YNi4Si (Cmmm), averaged over orientations, single crystal with fully diffuse surfaces, with the a axis shorter than b
functional: r²SCAN with spin–orbit coupling + a Boltzmann size-effect model
remark: not checked against measurements; its bulk resistivity comes from a calculation that missed its lab check
electrical resistivity at T = 295 K for a square cross-section interconnect line with 5 nm width: 39.1 uOhm cm
electrical resistivity at T = 295 K for a square cross-section interconnect line with 10 nm width: 27.1 uOhm cm
electrical resistivity at T = 295 K for a square cross-section interconnect line with 20 nm width: 21.1 uOhm cm
electrical resistivity at T = 295 K for a square cross-section interconnect line with 50 nm width: 17.6 uOhm cm

RuSb (Pnma, no. 62), (011) top surface, current in that plane and perpendicular to [100], single crystal with fully diffuse surfaces
functional: r²SCAN + a Boltzmann size-effect model
remark: not checked against measurements; its bulk resistivity comes from a calculation that missed its lab check
electrical resistivity at T = 295 K for a square cross-section interconnect line with 5 nm width: 92.0 uOhm cm
electrical resistivity at T = 295 K for a square cross-section interconnect line with 10 nm width: 76.4 uOhm cm
electrical resistivity at T = 295 K for a square cross-section interconnect line with 20 nm width: 69.2 uOhm cm

D88 pentatitanium trisilicide, (10-11) top surface, current in that plane and perpendicular to [-12-10], single crystal with fully diffuse surfaces
functional: r²SCAN + a Boltzmann size-effect model
remark: not checked against measurements; its bulk resistivity comes from a calculation that missed its lab check
electrical resistivity at T = 295 K for a square cross-section interconnect line with 5 nm width: 95.2 uOhm cm
electrical resistivity at T = 295 K for a square cross-section interconnect line with 10 nm width: 71.0 uOhm cm
electrical resistivity at T = 295 K for a square cross-section interconnect line with 20 nm width: 59.3 uOhm cm

SrNi3Ge2 (P63/mmc, no. 194), averaged over orientations, single crystal with fully diffuse surfaces
functional: r²SCAN with spin–orbit coupling + a Boltzmann size-effect model
remark: not checked against measurements; its bulk resistivity comes from a calculation that missed its lab check
electrical resistivity at T = 295 K for a square cross-section interconnect line with 5 nm width: 218 uOhm cm
electrical resistivity at T = 295 K for a square cross-section interconnect line with 10 nm width: 145 uOhm cm
electrical resistivity at T = 295 K for a square cross-section interconnect line with 20 nm width: 107 uOhm cm
electrical resistivity at T = 295 K for a square cross-section interconnect line with 50 nm width: 84.9 uOhm cm

YAu2Si2 (I4/mmm, no. 139), (101) top surface, current along [010], single crystal with fully diffuse surfaces
functional: r²SCAN + a Boltzmann size-effect model
remark: not checked against measurements; its bulk resistivity comes from a calculation that missed its lab check
electrical resistivity at T = 295 K for a square cross-section interconnect line with 5 nm width: 53.6 uOhm cm
electrical resistivity at T = 295 K for a square cross-section interconnect line with 10 nm width: 35.7 uOhm cm
electrical resistivity at T = 295 K for a square cross-section interconnect line with 20 nm width: 26.7 uOhm cm

Ni2Si (Pnma), averaged over orientations, single crystal with fully diffuse surfaces
functional: r²SCAN + a Boltzmann size-effect model
remark: not checked against measurements; its bulk resistivity comes from a calculation that missed its lab check
electrical resistivity at T = 295 K for a square cross-section interconnect line with 5 nm width: 41.8 uOhm cm
electrical resistivity at T = 295 K for a square cross-section interconnect line with 10 nm width: 29.7 uOhm cm
electrical resistivity at T = 295 K for a square cross-section interconnect line with 20 nm width: 23.7 uOhm cm
electrical resistivity at T = 295 K for a square cross-section interconnect line with 50 nm width: 20.2 uOhm cm

C54 TiGe2 (Fddd), (110) top surface, current in that plane and perpendicular to [1-10], single crystal with fully diffuse surfaces, with a the shortest axis and c the longest
functional: r²SCAN + a Boltzmann size-effect model
remark: not checked against measurements; its bulk resistivity comes from a calculation that missed its lab check
electrical resistivity at T = 295 K for a square cross-section interconnect line with 5 nm width: 42.0 uOhm cm
electrical resistivity at T = 295 K for a square cross-section interconnect line with 10 nm width: 27.5 uOhm cm
electrical resistivity at T = 295 K for a square cross-section interconnect line with 20 nm width: 20.2 uOhm cm

bcc metallic lithium, averaged over orientations, single crystal with fully diffuse surfaces
functional: RPBE + a Boltzmann size-effect model
remark: not checked against measurements
electrical resistivity at T = 295 K for a square cross-section interconnect line with 5 nm width: 31.0 uOhm cm
electrical resistivity at T = 295 K for a square cross-section interconnect line with 10 nm width: 20.9 uOhm cm
electrical resistivity at T = 295 K for a square cross-section interconnect line with 20 nm width: 15.6 uOhm cm
electrical resistivity at T = 295 K for a square cross-section interconnect line with 50 nm width: 12.3 uOhm cm

Ti2PbC (P63/mmc), averaged over orientations, single crystal with fully diffuse surfaces
functional: RPBE + a Boltzmann size-effect model
remark: not checked against measurements; its bulk resistivity comes from a calculation that missed its lab check
electrical resistivity at T = 295 K for a square cross-section interconnect line with 5 nm width: 77.7 uOhm cm
electrical resistivity at T = 295 K for a square cross-section interconnect line with 10 nm width: 54.7 uOhm cm
electrical resistivity at T = 295 K for a square cross-section interconnect line with 20 nm width: 43.4 uOhm cm
electrical resistivity at T = 295 K for a square cross-section interconnect line with 50 nm width: 37.0 uOhm cm

LaNi2Si (R-3m, no. 166), averaged over orientations, single crystal with fully diffuse surfaces
functional: r²SCAN + a Boltzmann size-effect model
remark: not checked against measurements; its bulk resistivity comes from a calculation that missed its lab check
electrical resistivity at T = 295 K for a square cross-section interconnect line with 5 nm width: 55.9 uOhm cm
electrical resistivity at T = 295 K for a square cross-section interconnect line with 10 nm width: 39.3 uOhm cm
electrical resistivity at T = 295 K for a square cross-section interconnect line with 20 nm width: 31.0 uOhm cm
electrical resistivity at T = 295 K for a square cross-section interconnect line with 50 nm width: 26.3 uOhm cm

LaPd (Cmcm, no. 63), (110) top surface, current along [001], single crystal with fully diffuse surfaces
functional: r²SCAN + a Boltzmann size-effect model
remark: not checked against measurements; its bulk resistivity comes from a calculation that missed its lab check
electrical resistivity at T = 295 K for a square cross-section interconnect line with 5 nm width: 32.5 uOhm cm
electrical resistivity at T = 295 K for a square cross-section interconnect line with 10 nm width: 24.6 uOhm cm
electrical resistivity at T = 295 K for a square cross-section interconnect line with 20 nm width: 20.8 uOhm cm

θ-CuGa2, (110) top surface, current in that plane and perpendicular to [1-10], single crystal with fully diffuse surfaces
functional: r²SCAN + a Boltzmann size-effect model
remark: not checked against measurements; its bulk resistivity comes from a calculation that missed its lab check
electrical resistivity at T = 295 K for a square cross-section interconnect line with 5 nm width: 33.0 uOhm cm
electrical resistivity at T = 295 K for a square cross-section interconnect line with 10 nm width: 21.4 uOhm cm
electrical resistivity at T = 295 K for a square cross-section interconnect line with 20 nm width: 15.3 uOhm cm

AuCu3-type LuGa3, averaged over orientations, single crystal with fully diffuse surfaces
functional: r²SCAN + a Boltzmann size-effect model
remark: not checked against measurements; its bulk resistivity comes from a calculation that missed its lab check
electrical resistivity at T = 295 K for a square cross-section interconnect line with 5 nm width: 30.7 uOhm cm
electrical resistivity at T = 295 K for a square cross-section interconnect line with 10 nm width: 21.4 uOhm cm
electrical resistivity at T = 295 K for a square cross-section interconnect line with 20 nm width: 16.8 uOhm cm
electrical resistivity at T = 295 K for a square cross-section interconnect line with 50 nm width: 14.1 uOhm cm

Ti3B4 (Immm), (010) top surface, current along [100], single crystal with fully diffuse surfaces
functional: r²SCAN + a Boltzmann size-effect model
remark: not checked against measurements; its bulk resistivity comes from a calculation that missed its lab check
electrical resistivity at T = 295 K for a square cross-section interconnect line with 5 nm width: 19.5 uOhm cm
electrical resistivity at T = 295 K for a square cross-section interconnect line with 10 nm width: 14.0 uOhm cm
electrical resistivity at T = 295 K for a square cross-section interconnect line with 20 nm width: 11.0 uOhm cm

Mo3B2 (P4/mbm, no. 127), averaged over orientations, single crystal with fully diffuse surfaces
functional: PBEsol + a Boltzmann size-effect model
remark: not checked against measurements; its bulk resistivity comes from a calculation that missed its lab check
electrical resistivity at T = 295 K for a square cross-section interconnect line with 5 nm width: 39.1 uOhm cm
electrical resistivity at T = 295 K for a square cross-section interconnect line with 10 nm width: 29.7 uOhm cm
electrical resistivity at T = 295 K for a square cross-section interconnect line with 20 nm width: 25.2 uOhm cm
electrical resistivity at T = 295 K for a square cross-section interconnect line with 50 nm width: 22.6 uOhm cm

Sc2RuIn (P4/mmm), (100) top surface, current along [010], single crystal with fully diffuse surfaces
functional: r²SCAN + a Boltzmann size-effect model
remark: not checked against measurements; its bulk resistivity comes from a calculation that missed its lab check
electrical resistivity at T = 295 K for a square cross-section interconnect line with 5 nm width: 36.8 uOhm cm
electrical resistivity at T = 295 K for a square cross-section interconnect line with 10 nm width: 28.3 uOhm cm
electrical resistivity at T = 295 K for a square cross-section interconnect line with 20 nm width: 23.4 uOhm cm

alpha-ThSi2-type lanthanum disilicide (I41/amd, no. 141), averaged over orientations, single crystal with fully diffuse surfaces
functional: r²SCAN with spin–orbit coupling + a Boltzmann size-effect model
remark: not checked against measurements; its bulk resistivity comes from a calculation that missed its lab check
electrical resistivity at T = 295 K for a square cross-section interconnect line with 5 nm width: 51.9 uOhm cm
electrical resistivity at T = 295 K for a square cross-section interconnect line with 10 nm width: 37.1 uOhm cm
electrical resistivity at T = 295 K for a square cross-section interconnect line with 20 nm width: 29.7 uOhm cm
electrical resistivity at T = 295 K for a square cross-section interconnect line with 50 nm width: 25.5 uOhm cm

PdBi (P63/mmc, no. 194), (0001) top surface, current in that plane and perpendicular to [11-20], single crystal with fully diffuse surfaces
functional: r²SCAN + a Boltzmann size-effect model
remark: not checked against measurements; its bulk resistivity comes from a calculation that missed its lab check
electrical resistivity at T = 295 K for a square cross-section interconnect line with 5 nm width: 31.8 uOhm cm
electrical resistivity at T = 295 K for a square cross-section interconnect line with 10 nm width: 21.1 uOhm cm
electrical resistivity at T = 295 K for a square cross-section interconnect line with 20 nm width: 15.6 uOhm cm

LiC6 (P6/mmm, no. 191), averaged over orientations, single crystal with fully diffuse surfaces
functional: RPBE + a Boltzmann size-effect model
remark: not checked against measurements; its bulk resistivity comes from a calculation that missed its lab check
electrical resistivity at T = 295 K for a square cross-section interconnect line with 5 nm width: 75.5 uOhm cm
electrical resistivity at T = 295 K for a square cross-section interconnect line with 10 nm width: 44.2 uOhm cm
electrical resistivity at T = 295 K for a square cross-section interconnect line with 20 nm width: 28.0 uOhm cm
electrical resistivity at T = 295 K for a square cross-section interconnect line with 50 nm width: 17.8 uOhm cm

MgZn2-type ScOs2, averaged over orientations, single crystal with fully diffuse surfaces
functional: r²SCAN with spin–orbit coupling + a Boltzmann size-effect model
remark: not checked against measurements; its bulk resistivity comes from a calculation that missed its lab check; the mean free path is too short for Boltzmann transport to be reliable
electrical resistivity at T = 295 K for a square cross-section interconnect line with 5 nm width: 152 uOhm cm
electrical resistivity at T = 295 K for a square cross-section interconnect line with 10 nm width: 136 uOhm cm
electrical resistivity at T = 295 K for a square cross-section interconnect line with 20 nm width: 129 uOhm cm
electrical resistivity at T = 295 K for a square cross-section interconnect line with 50 nm width: 125 uOhm cm

ScCu2 (I4/mmm, no. 139), (100) top surface, current along [010], single crystal with fully diffuse surfaces
functional: r²SCAN + a Boltzmann size-effect model
remark: not checked against measurements; its bulk resistivity comes from a calculation that missed its lab check
electrical resistivity at T = 295 K for a square cross-section interconnect line with 5 nm width: 30.1 uOhm cm
electrical resistivity at T = 295 K for a square cross-section interconnect line with 10 nm width: 21.0 uOhm cm
electrical resistivity at T = 295 K for a square cross-section interconnect line with 20 nm width: 16.3 uOhm cm

CaCu5-type YCu5, averaged over orientations, single crystal with fully diffuse surfaces
functional: PBEsol + a Boltzmann size-effect model
remark: not checked against measurements; its bulk resistivity comes from a calculation that missed its lab check
electrical resistivity at T = 295 K for a square cross-section interconnect line with 5 nm width: 33.6 uOhm cm
electrical resistivity at T = 295 K for a square cross-section interconnect line with 10 nm width: 22.1 uOhm cm
electrical resistivity at T = 295 K for a square cross-section interconnect line with 20 nm width: 16.3 uOhm cm
electrical resistivity at T = 295 K for a square cross-section interconnect line with 50 nm width: 13.0 uOhm cm

AlB2-type VB2 (P6/mmm), (10-11) top surface, current in that plane and perpendicular to [-12-10], single crystal with fully diffuse surfaces
functional: r²SCAN + a Boltzmann size-effect model
remark: not checked against measurements; its bulk resistivity comes from a calculation that missed its lab check
electrical resistivity at T = 295 K for a square cross-section interconnect line with 5 nm width: 19.7 uOhm cm
electrical resistivity at T = 295 K for a square cross-section interconnect line with 10 nm width: 13.5 uOhm cm
electrical resistivity at T = 295 K for a square cross-section interconnect line with 20 nm width: 10.3 uOhm cm

hexagonal ReB2 (P63/mmc), (0001) top surface, current in that plane and perpendicular to [11-20], single crystal with fully diffuse surfaces
functional: r²SCAN + a Boltzmann size-effect model
remark: not checked against measurements; its bulk resistivity comes from a calculation that missed its lab check
electrical resistivity at T = 295 K for a square cross-section interconnect line with 5 nm width: 37.6 uOhm cm
electrical resistivity at T = 295 K for a square cross-section interconnect line with 10 nm width: 26.0 uOhm cm
electrical resistivity at T = 295 K for a square cross-section interconnect line with 20 nm width: 19.5 uOhm cm

Ta3AlC2 MAX phase, (0001) top surface, current along [11-20], single crystal with fully diffuse surfaces
functional: r²SCAN + a Boltzmann size-effect model
remark: not checked against measurements; its bulk resistivity comes from a calculation that missed its lab check
electrical resistivity at T = 295 K for a square cross-section interconnect line with 5 nm width: 142 uOhm cm
electrical resistivity at T = 295 K for a square cross-section interconnect line with 10 nm width: 84.7 uOhm cm
electrical resistivity at T = 295 K for a square cross-section interconnect line with 20 nm width: 54.7 uOhm cm

C15 Al2Lu, averaged over orientations, single crystal with fully diffuse surfaces
functional: r²SCAN + a Boltzmann size-effect model
remark: not checked against measurements; its bulk resistivity comes from a calculation that missed its lab check
electrical resistivity at T = 295 K for a square cross-section interconnect line with 5 nm width: 49.6 uOhm cm
electrical resistivity at T = 295 K for a square cross-section interconnect line with 10 nm width: 34.9 uOhm cm
electrical resistivity at T = 295 K for a square cross-section interconnect line with 20 nm width: 27.4 uOhm cm
electrical resistivity at T = 295 K for a square cross-section interconnect line with 50 nm width: 23.1 uOhm cm

aluminium (Fm-3m, no. 225), (111) top surface, current along [10-1], single crystal with fully diffuse surfaces
functional: r²SCAN + a Boltzmann size-effect model
remark: not checked against measurements
electrical resistivity at T = 295 K for a square cross-section interconnect line with 5 nm width: 13.2 uOhm cm
electrical resistivity at T = 295 K for a square cross-section interconnect line with 10 nm width: 7.68 uOhm cm
electrical resistivity at T = 295 K for a square cross-section interconnect line with 20 nm width: 4.87 uOhm cm

Al3Ni (Pnma), (111) top surface, current along [10-1], single crystal with fully diffuse surfaces
functional: r²SCAN + a Boltzmann size-effect model
remark: not checked against measurements; its bulk resistivity comes from a calculation that missed its lab check
electrical resistivity at T = 295 K for a square cross-section interconnect line with 5 nm width: 51.7 uOhm cm
electrical resistivity at T = 295 K for a square cross-section interconnect line with 10 nm width: 33.1 uOhm cm
electrical resistivity at T = 295 K for a square cross-section interconnect line with 20 nm width: 23.6 uOhm cm

D022 VNi3, (101) top surface, current in that plane and perpendicular to [010], single crystal with fully diffuse surfaces
functional: r²SCAN + a Boltzmann size-effect model
remark: not checked against measurements; its bulk resistivity comes from a calculation that missed its lab check
electrical resistivity at T = 295 K for a square cross-section interconnect line with 5 nm width: 35.2 uOhm cm
electrical resistivity at T = 295 K for a square cross-section interconnect line with 10 nm width: 23.6 uOhm cm
electrical resistivity at T = 295 K for a square cross-section interconnect line with 20 nm width: 17.9 uOhm cm

L12 TiRh3, (111) top surface, current along [10-1], single crystal with fully diffuse surfaces
functional: r²SCAN + a Boltzmann size-effect model
remark: not checked against measurements; its bulk resistivity comes from a calculation that missed its lab check
electrical resistivity at T = 295 K for a square cross-section interconnect line with 5 nm width: 27.0 uOhm cm
electrical resistivity at T = 295 K for a square cross-section interconnect line with 10 nm width: 19.4 uOhm cm
electrical resistivity at T = 295 K for a square cross-section interconnect line with 20 nm width: 15.5 uOhm cm

Pd5AgP (P4/mmm, no. 123), (101) top surface, current in that plane and perpendicular to [010], single crystal with fully diffuse surfaces
functional: r²SCAN + a Boltzmann size-effect model
remark: not checked against measurements; its bulk resistivity comes from a calculation that missed its lab check
electrical resistivity at T = 295 K for a square cross-section interconnect line with 5 nm width: 35.4 uOhm cm
electrical resistivity at T = 295 K for a square cross-section interconnect line with 10 nm width: 22.9 uOhm cm
electrical resistivity at T = 295 K for a square cross-section interconnect line with 20 nm width: 16.4 uOhm cm

ditantalum silicide (I4/mcm, no. 140), (110) top surface, current in that plane and perpendicular to [001], single crystal with fully diffuse surfaces
functional: r²SCAN + a Boltzmann size-effect model
remark: not checked against measurements; its bulk resistivity comes from a calculation that missed its lab check
electrical resistivity at T = 295 K for a square cross-section interconnect line with 5 nm width: 82.7 uOhm cm
electrical resistivity at T = 295 K for a square cross-section interconnect line with 10 nm width: 61.7 uOhm cm
electrical resistivity at T = 295 K for a square cross-section interconnect line with 20 nm width: 51.7 uOhm cm